Computed values

La5 Y3 (#65); DFT-r2SCAN; modulus of elasticity in shear: 16.6 GPa; Young's modulus: 42.0 GPa; ν: 0.26; density ρ: 5.58 g/cm³; B: 29.5 GPa; universal anisotropy: 1.4